Computed values

| Formula | Case | Theory | Pt-F distance [Å] | Shortest Pt-O distance (center to ligand) [Å] | Longest Pt-O distance (center to ligand) [Å] | Smallest F-Pt-O angle [degrees] | Largest F-Pt-O angle [degrees] | O-Pt-O angle [degrees] |
|---|---|---|---|---|---|---|---|---|
| gaseous PtF(acac)⁻ | doublet, anion of: (acetylacetonato)fluoroplatinum | ωB97X-D3(BJ) | 1.994 | 2.044 | 2.249 | 98 | 173 | 89 |